First-principles data

NbCu (space group P4/mmm, tetragonal)
functional: BEEF-vdW
remark: without LO-TO splitting
highest Γ-point phonon frequency: 228 1/cm

MoNi3 (space group Pm-3n, cubic)
functional: PBEsol
remark: without LO-TO splitting
highest Γ-point phonon frequency: 414 1/cm

CdMg2S2Se (space group R3m, rhombohedral)
functional: PBEsol
remark: without LO-TO splitting
highest Γ-point phonon frequency: 336 1/cm

Si2CN4 (space group Aea2, orthorhombic)
functional: HSE06
remark: without LO-TO splitting
highest Γ-point phonon frequency: 2357 1/cm

Cs3WO3F3 (space group R3)
functional: PBEsol
remark: without LO-TO splitting
highest Γ-point phonon frequency: 893 1/cm

Mn2FeSi (space group P4/mmm, tetragonal), lattice fixed to that of Mn2FeZn
functional: PBEsol
remark: without LO-TO splitting
highest Γ-point phonon frequency: 339 1/cm

Cd2SrWO6 (space group C2/m, monoclinic)
functional: PBEsol
remark: without LO-TO splitting
highest Γ-point phonon frequency: 792 1/cm

La2Co2Al (space group Immm, orthorhombic)
functional: HISS
remark: without LO-TO splitting
highest Γ-point phonon frequency: 299 1/cm

CsRbHCl (space group R3m, rhombohedral), (0001) in-plane biaxial strain of -0.8%
functional: PBEsol
remark: without LO-TO splitting
highest Γ-point phonon frequency: 558 1/cm

AuAlSSe (space group Pm)
functional: rVV10
remark: without LO-TO splitting
highest Γ-point phonon frequency: 451 1/cm

Tl2NaInF6 (space group I4/m, tetragonal)
functional: LDA
remark: without LO-TO splitting
highest Γ-point phonon frequency: 512 1/cm

Sc2B (space group R-3m), on the lattice of Y2B
functional: SOGGA
remark: without LO-TO splitting
highest Γ-point phonon frequency: 477 1/cm

ZrSnO4 (space group Cmmm), at 8 GPa
functional: HSE06
remark: without LO-TO splitting
highest Γ-point phonon frequency: 818 1/cm

ZnSiO3 ilmenite, at a pressure of 2.5 GPa
functional: r2SCAN+D3(BJ)
remark: without LO-TO splitting
highest Γ-point phonon frequency: 811 1/cm

Ga2AlPAs2 (space group P3m1, trigonal)
functional: PBEsol
remark: without LO-TO splitting
highest Γ-point phonon frequency: 412 1/cm

Pb2HfSnO6 (space group R3)
functional: PBEsol
remark: without LO-TO splitting
highest Γ-point phonon frequency: 633 1/cm

Cs2MoOF5 (space group I4mm, tetragonal), (001) in-plane biaxial strain of -3.6%, no out-of-plane cell relaxation
functional: HSE06
remark: without LO-TO splitting
highest Γ-point phonon frequency: 990 1/cm

In2PdClBr3 (space group Amm2, orthorhombic)
functional: PBEsol
remark: without LO-TO splitting
highest Γ-point phonon frequency: 303 1/cm

Ba2GeS4 (space group P21/m, monoclinic)
functional: PBEsol
remark: without LO-TO splitting
highest Γ-point phonon frequency: 399 1/cm

CdZnSi2As4 (space group I-4, tetragonal), (100) in-plane biaxial strain of +1%
functional: PBEsol
remark: without LO-TO splitting
highest Γ-point phonon frequency: 384 1/cm

MgSnBr6 (space group R-3), +3% biaxial strain in the (0001) plane, other dimensions held
functional: r2SCAN
remark: without LO-TO splitting
highest Γ-point phonon frequency: 211 1/cm

Al2CS (space group I-42d)
functional: PBEsol
remark: without LO-TO splitting
highest Γ-point phonon frequency: 762 1/cm

HfZrSnC (space group P-3m1)
functional: HSEsol
remark: without LO-TO splitting
highest Γ-point phonon frequency: 607 1/cm

CaGa3 (space group Pm-3m, cubic)
functional: PET-OMat-S (machine-learned potential)
remark: without LO-TO splitting
highest Γ-point phonon frequency: 212 1/cm